First-principles data

We ran MS0 on Ge substituting for Sn in Ag2ZnSnS4 (space group I-4) (1 in 4) (remark: doubtful: it includes the strain energy of another functional's geometry) and found that its substitution energy is 0.05 eV.
When a Hg atom occupying an Al lattice site in Pt₂PdAl (space group No. 127) (substitution level 1/8) is calculated with PBEsol, the substitution energy is 2.85 eV.
We ran PBEsol on Rb substituting for Ba (5-fold site) in Ba2YO3F (space group P4/nmm) (1 in 8) and found that its substitution energy is 4.06 eV.
We ran r2SCAN+rVV10+SOC on Y substituting for Zr in HfZrNi2Ge4 (space group P4mm) (1 in 4) and found that its substitution energy is 0.09 eV.
We ran rMS-RPBEl on Pb substituting for V (site 2 of 2) in V2TiMoS8 (space group Pmm2) (1 in 4) (remark: doubtful: it includes the strain energy of another functional's geometry) and found that its substitution energy is 5.48 eV.
When a N atom occupying a C lattice site (site 1 of 3) in Zr₆C₅ (space group No. 12) (substitution level 1/15) is calculated with PET-MAD-S 1.6 (machine-learned potential), the substitution energy is -2.03 eV.
When a Sb atom occupying a Si lattice site (3-fold site) in GeSi₂C₃ (space group No. 8) (substitution level 1/12) is calculated with r2SCAN+SOC, the substitution energy is 3.60 eV.
When Ag substituting for Zn in CaCu2Zn2 (space group I4/mmm) (1 in 10) is calculated with WC (remark: doubtful: it includes the strain energy of another functional's geometry), the substitution energy is 0.25 eV.
When Sb substituting for Ge in YGe (space group Pnma) (1 in 16) is calculated with PET-OMAD-S (machine-learned potential), the substitution energy is 0.20 eV.
We ran PET-OMat-S (machine-learned potential) on Hf substituting for Ta in TaAu5 (space group Amm2) (1 in 6) and found that its substitution energy is -1.41 eV.
We ran rMS-RPBEl on a Cr atom occupying a Pd lattice site (site 2 of 2) in D022 NbPd₃ (substitution level 1/27) (remark: doubtful: it includes the strain energy of another functional's geometry) and found that its substitution energy is 1.15 eV.
When a Nb atom occupying a Ti lattice site in ZrTiSi₂O₈ (space group No. 8) (substitution level 1/4) is calculated with PBEsol, the substitution energy is 1.93 eV.
We ran PET-OMat-S (machine-learned potential) on As substituting for Se (site 2 of 5) in Zr2Sn2S3Se5 (space group P3m1) (1 in 20) (remark: doubtful: it includes the strain energy of another functional's geometry) and found that its substitution energy is 2.04 eV.
We ran r2SCAN+D4 on a Te atom occupying a Br lattice site in Tl₂O₂ClBr (space group No. 25) (substitution level 1/4) and found that its substitution energy is 1.85 eV.
We ran PBEsol on a Bi atom occupying a Ti lattice site in CsCl-type TiCo (substitution level 1/16) and found that its substitution energy is 1.78 eV.
When As substituting for Si in HfWSi (space group Pnma) (1 in 8) is calculated with SCAN+rVV10 (remark: doubtful: it includes the strain energy of another functional's geometry), the substitution energy is 0.36 eV.
We ran r2SCAN+rVV10 on a Ti atom occupying a Cu lattice site in cupric oxide (CuO) (space group No. 131) (substitution level 1/16) (remark: doubtful: it includes the strain energy of another functional's geometry) and found that its substitution energy is -5.53 eV.
When a Sn atom occupying a Bi lattice site in a sheet of CuZnBi (substitution level 1/8) is calculated with HSE06 (remark: doubtful: it includes the strain energy of another functional's geometry), the substitution energy is 0.39 eV.
We ran PBEsol on a Mn atom occupying a Hf lattice site (site 2 of 2) in Hf₃TaRu₄ (space group No. 123) (substitution level 1/12) (remark: doubtful) and found that its substitution energy is 1.29 eV.
When a Mo atom occupying a W lattice site in WTi₂SiC₄ (space group No. 156) (substitution level 1/4) is calculated with MACE-MPA-0 (machine-learned potential), the substitution energy is -0.08 eV.
We ran AM05 on Zr substituting for Ta (site 2 of 2) in Ta3N5 (space group Cmcm) (1 in 18) (remark: doubtful: it includes the strain energy of another functional's geometry) and found that its substitution energy is 0.41 eV.
We ran r2SCAN on Bi substituting for Nb (site 2 of 2) in NbPt3 (space group P21/m) (1 in 8) and found that its substitution energy is 3.18 eV.
When Ru substituting for Co in C15 NbCo2 (space group Fd-3m) (1 in 16) is calculated with HSE06, the substitution energy is -0.64 eV.
We ran vdW-DF3-opt2 on a Mo atom occupying a Sn lattice site in stannite Cu₂HgSnTe₄ (substitution level 1/4) (remark: doubtful: it includes the strain energy of another functional's geometry) and found that its substitution energy is 1.79 eV.